DFT results

PBEsol gives delta-Pd2Al3 an atomic volume of 15.8 A^3/atom.
PET-OMat-S (machine-learned potential) gives NaRuS2 in P-3m1 a bulk modulus K of 62 GPa.
HSE06 gives CaAl2Te4 in I422, no. 97 (biaxially strained by +1% in the (110) plane) a lattice strain perpendicular to the (110) planes of -0.584 %.
SevenNet-0 (machine-learned potential) predicts that V3Ru2 in P4/mmm, no. 123 has a bulk modulus K of 224 GPa.
PET-OMat-S (machine-learned potential) gives VCrP8 in C2, no. 5 an atomic volume of 15.4 A^3/atom.
HSE06 predicts that Co4NiVS8 in R3m, no. 160 (remark: doubtful) has a magnetization M of 0.21 μB/atom.
HSE06 predicts that CsTlCu2Br4 in I222, no. 23 has an atomic volume of 37.4 A^3/atom.
mBJ gives Sc2Ge2O7 in C2/c, no. 15 (same cell size and shape as Al2Ge2O7) a theoretical bandgap of 5.94 eV.
GAM predicts that CdHg2S2Se in Cmc21, no. 36 has an atomic volume of 29.2 A^3/atom.
HSE06 predicts that Hg2Zn2S3Te in R3m, no. 160 (same cell size and shape as Cd2Zn2S3Te) has a theoretical bandgap of 0.00 eV.
PBEsol predicts that MnCo4Al2Cd in Pmmm, no. 47 (same cell size and shape as MnCo4Al2In) has a magnetization M of 0.52 μB/atom.
MS1 gives Au2CdZn in P4/mmm, no. 123 (initial space group Cmmm) an atomic volume of 16.9 A^3/atom.
r²SCAN predicts that Ru9Ni in P-6m2, no. 187 (biaxially strained by -3.6% in the (0001) plane) has an atomic volume of 12.6 A^3/atom.
mBEEF predicts that SnMoO4 in I41md, no. 109 has a theoretical bandgap of 0.00 eV.
r²SCAN gives InGa2AlAs4 in P-42m, no. 111 a bulk modulus K of 69 GPa.
PET-OMat-S (machine-learned potential) gives Hf3Pb in Pm-3n, no. 223 a bulk modulus K of 96 GPa.